1. MnCr₂GeS₆ in #146, R3 configuration, 38% heteroatomic pairs: PBEsol+DMFT maximum dynamically screened moment of a d shell in the paramagnetic state 4.336 Bohr magnetons, max. instantaneous d moment 4.399 Bohr magnetons
2. Ti₂Co₄GeAl in #123: PBEsol+DMFT maximum dynamically screened moment of a d shell in the paramagnetic state 0.351 Bohr magnetons, max. instantaneous d moment 1.596 Bohr magnetons, quasiparticle mass enhancement 1.609
3. ScHf₂TiC₄ in #10: PBEsol+DMFT maximum dynamically screened moment of a d shell in the paramagnetic state 0.058 Bohr magnetons, max. instantaneous d moment 1.472 Bohr magnetons, quasiparticle mass enhancement 1.009
4. gamma TiAl, +4.5% [110]/[001] shear strain: PBEsol+DMFT maximum dynamically screened moment of a d shell in the paramagnetic state 0.301 Bohr magnetons, max. instantaneous d moment 1.662 Bohr magnetons, quasiparticle mass enhancement 1.299
5. CuO in #12: PBEsol+DMFT maximum dynamically screened moment of a d shell in the paramagnetic state 0.904 Bohr magnetons, max. instantaneous d moment 0.959 Bohr magnetons
6. Nb₂NiBi in #11: PBEsol+DMFT maximum dynamically screened moment of a d shell in the paramagnetic state 0.122 Bohr magnetons, max. instantaneous d moment 1.746 Bohr magnetons, quasiparticle mass enhancement 1.224
7. CsCl-type RuAl, (110) in-plane biaxial strain of -1.6%: PBEsol+DMFT maximum dynamically screened moment of a d shell in the paramagnetic state 0.132 Bohr magnetons, max. instantaneous d moment 1.398 Bohr magnetons, quasiparticle mass enhancement 1.193
8. WVO₄ in #109: PBEsol+DMFT maximum dynamically screened moment of a d shell in the paramagnetic state 0.450 Bohr magnetons, max. instantaneous d moment 1.608 Bohr magnetons, quasiparticle mass enhancement 1.426